Simulation summary

[MACE-MPA-0 (machine-learned potential)] Sn2NaCsO3 [C2]: formation energy per atom = -1.5 eV/atom
[WC] RhZrLiGe [F-43m]: formation energy per atom = -0.8 eV/atom
[PET-OMat-S (machine-learned potential)] PdHfGe [P-6m2]: formation energy per atom = -0.7 eV/atom
[DFT-PBEsol] RhCo5Nb2 [I4/mmm]: formation energy per atom = -0.2 eV/atom
[AM05] TiW4C5 [Amm2] (remark: doubtful: it includes the strain energy of another functional's geometry): formation energy per atom = -0.2 eV/atom
[hybrid DFT (HSE06)] SnSrNaK [F-43m] (remark: doubtful: it includes the strain energy of another functional's geometry): formation energy per atom = -0.3 eV/atom
[DFT-PBEsol] CaHfN2 [I41/amd]: formation energy per atom = -1.7 eV/atom
[r2SCAN-L] Rb3CsSe2 [P-4m2]: formation energy per atom = -1.2 eV/atom
[DFT (r2SCAN)] IrRuGe2 [P4/mmm]: formation energy per atom = 0.0 eV/atom
[DFT-PBEsol] Al3ZnBa [I4mm]: formation energy per atom = -0.3 eV/atom
[DFT-PBEsol] CuAgBr6 [R-3]: formation energy per atom = -0.2 eV/atom
[DFT (r2SCAN)] Ni6TiSi4 [P-6m2]: formation energy per atom = -0.6 eV/atom
[DFT-PBEsol] CoKCs2H6 [Fm-3m]: formation energy per atom = -0.2 eV/atom
[hybrid DFT (HSE06)] PtAl4Ga [P4/mmm]: formation energy per atom = -0.6 eV/atom
[PET-OMAD-S (machine-learned potential)] Ta2TiV2N5 [P3m1]: formation energy per atom = -1.4 eV/atom
[vdW-DF2] CuPd2Mg3 [P4/mmm]: formation energy per atom = -0.6 eV/atom
[SCAN] cubic double perovskite WZnBa2O6 (remark: doubtful: it includes the strain energy of another functional's geometry): formation energy per atom = -2.7 eV/atom
[SevenNet-0 (machine-learned potential)] Al4ZnRh [I41/amd]: formation energy per atom = -0.4 eV/atom
[DFT (LDA)] CsSrTlI6 [P312] (remark: doubtful: it includes the strain energy of another functional's geometry): formation energy per atom = -1.3 eV/atom
[RPA@r2SCAN] HfSnO3 [R3m], R3c starting geometry: formation energy per atom = -2.7 eV/atom
[DFT-PBEsol] SbAs3N4O4 [P1]: formation energy per atom = -0.1 eV/atom
[PET-OMat-S (machine-learned potential)] KCuSe [Cmcm]: formation energy per atom = -0.7 eV/atom
[DFT (LDA)] YRh [P63/mmc]: formation energy per atom = -0.7 eV/atom [experimental value: YRh (Pm-3m): formation enthalpy = -152 kJ/mol (298 K, high temperature calorimetry)]
[PET-OMat-S (machine-learned potential)] Au2AgGa [P4/mmm]: formation energy per atom = -0.1 eV/atom